DFT results

Ti substituted at the Ta position in non-crystalline Ir₄₅Ta₅₅, mean over sites
functional: PBEsol on r²SCAN geometries
remark: the same calculation in r2SCAN missed its lab check; a learned potential made the glass; only 2 sites gave a value; sites were chosen for an easy hop of the host's atom
relative activation energy for vacancy hopping vs Ta (barrier difference less binding): -0.13 eV